Calculated properties

crystal	case	functional	remark	Ga 2p3/2 binding energy (referenced to the vacuum level of the adsorbate-free surface, calibrated to one measured line) [eV]
bare GaN(10-10)	surface Ga atom (bonded to 3 N, and to Cl of the adsorbate; level with the adsorbate-free surface's top heavy atom; one of 2 alike) beside intact adsorbed ZrCl4, coverage 1.01 per nm²	r2SCAN ΔSCF on r2SCAN+rVV10 geometries	its lab check passed, but had no case like this; its calibration, in a metal, may not carry over	1121.94
bare (010)-oriented β-Ga₂O₃ surface	surface Ga atom (bonded to 3 O, and to Br of the adsorbate; 0.1 Å below the adsorbate-free surface's top heavy atom; Ga-O 1.81 to 1.87 Å, Ga-adsorbate Br 2.41 Å) beside reacted HBr (split into Br (on Ga) and H (on O)), 0.73 nm⁻² coverage	PBEsol ΔSCF on r2SCAN+rVV10 geometries	its lab check passed, but had no case like this; the surface is metastable, as it has a lower form; its calibration, in a metal, may not carry over; other products may be lower	1123.79